According to r²SCAN, a P_Se center in a sheet of Hf1 Pt1 S3 Se1 (16.7% P) (remark: doubtful) has a conduction band minimum below the vacuum level of 5.5 eV.

According to GGA-PBEsol, a nanosheet of In2 Sb4 Se4 Te5 has a conduction band minimum below the vacuum level of 4.8 eV.

According to DFT-LDA, the (110) face of Cl1 F1 Rb1 (I4/mmm, tetragonal) (8.4 Å film) has a conduction band minimum below the vacuum level of 3.2 eV.

At the HSE level, the (110) face of Se8 Sn2 Zr3 (C2/m, monoclinic) (13.3 Å film) shows a conduction band minimum below the vacuum level of 4.3 eV.

According to EV93, a nanosheet of Mo1 S3 Se1 W1 (Cm, monoclinic) (3 layers) (remark: doubtful) has a conduction band minimum below the vacuum level of 4.7 eV.

According to HSE06+D3(BJ), a nanosheet of Se1 Te1 Zr1 (Cm, monoclinic) (1 layer) (remark: doubtful: this k-mesh is coarse for a metal) has a conduction band minimum below the vacuum level of 4.8 eV.

Measurements on CuInS2 (chalcopyrite, I-42d) find an electron affinity of 4.04 eV. At the r²SCAN+D3(BJ) level, the (010) surface of CuInS2 (Pnma) (9.5 Å film) shows a conduction band minimum below the vacuum level of 4.6 eV.

According to GGA-PBEsol, the (100) face of Be1 Cd3 Te4 (I-42m, tetragonal) (12.5 Å film) has a conduction band minimum below the vacuum level of 4.7 eV.

At the DFT-LDA level, the (11-20) face of Hg1 S2 Se1 Zn2 (R3m, rhombohedral) (7.9 Å film) shows a conduction band minimum below the vacuum level of 4.3 eV.

At the GGA-PBEsol level, the (100) face of Al1 As4 In4 P1 (I-4m2, tetragonal) (8.4 Å film) shows a conduction band minimum below the vacuum level of 4.0 eV.

According to HSE, the (010) face of F8 Mg1 Sr1 Zn2 (Cmmm, orthorhombic) (10.6 Å film) has a conduction band minimum below the vacuum level of 2.4 eV.

At the r²SCAN level, the (100) surface of SnSi3 (Pmmn) (6.0 Å film, hydrogen-capped) shows a conduction band minimum below the vacuum level of 3.2 eV.